Computed values

| Formula | Method | Remark | Standard deviation over sites of the filled Kohn-Sham level of H (charge -1) [eV] |
|---|---|---|---|
| H_i in a-In-Si-O (In:Si = 5:1) | HISS | a learned potential made the glass; leaves out levels buried in the valence band | 0.26 |
| interstitial H in amorphous In-Mg-Zn oxide (In:Mg:Zn = 3:1:2) | HSE06 (relaxed in HSE06) | a learned potential made the glass; probably too shallow; leaves out levels buried in the valence band | 0.13 |